Simulation summary

Ag2B2TeSe3 (P1) | M08-HX | calculated band gap: 4.23 eV
Cd1 S5 Sn5 Te1 (Cm) | SevenNet-l3i5 (machine-learned potential) (remark: doubtful: the cell and its end members may not have kept one structure) | energy of mixing from CdSn5Te6 and CdSn5S6 in the C2/m structure: 5.871 meV/atom
HfZr2Pd4As4 (P1), neutral Pd-on-Zr antisite (5-fold site), 33-atom cell | DFT (r2SCAN) | mean outward shift of the defect site's first shell of neighbours: 0.008 Å | largest shift of a host atom: 0.130 Å
Mo8 Nb1 W3 (Cmmm) | SCAN+rVV10 | density of states within about 0.4 eV of the Fermi level: 0.526 states/eV per atom
PuSb (Fm-3m), (110) surface, 10.9 Å film | BLYP | calculated band gap: 0.00 eV
La2PtSn2 (C2/m) | PET-OMAD-S (machine-learned potential) | shear modulus (Hill average): 26.19 GPa | Young's modulus (Hill average): 70.21 GPa | Poisson's ratio (Hill average): 0.340 | longitudinal speed of sound in a polycrystal: 3.478 km/s | transverse speed of sound in a polycrystal: 1.711 km/s | elastic Debye temperature: 192.2 K
Ni1 Pt1 Ru2 (R3m), (11-20) slab, 8.0 Å film | DFT (r2SCAN) | work function: 4.72 eV
Ti3In (Pm-3m), (111) surface, 11.9 Å film | hybrid DFT (HSE06) | work function: 4.33 eV
Cd1 Pb3 Te4 (R-3m), (11-20) slab, 4.5 Å film | DFT (PBEsol) | surface energy: 0.22 J/m2
Ag1 Cu1 F8 Ti1 (P3m1) | mBEEF | density of states within about 0.4 eV of the Fermi level: 0.112 states/eV per atom | spin polarisation near the Fermi level: -46.41 % | largest spin moment on one atom: 0.815 μB
Cr1 Cu1 O3 S1 Sr2 (P4/nmm) | DFT (r2SCAN) | largest spin moment on one atom: 2.440 μB
Au2 Bi1 Ni6 Sb1 Sn4 (P1) | PET-OMat-S (machine-learned potential) | formation energy: -0.15 eV/atom